At the DFT-PBEsol level, SrLa2Al2 (space group Cmmm) shows a resistivity ρ at 300 K of 91 micro-ohm cm.
At the DFT-PBEsol level, Ca1 Sb1 Sc1 (space group #129) (remark: doubtful) shows a resistivity ρ at 300 K of 83 micro-ohm cm.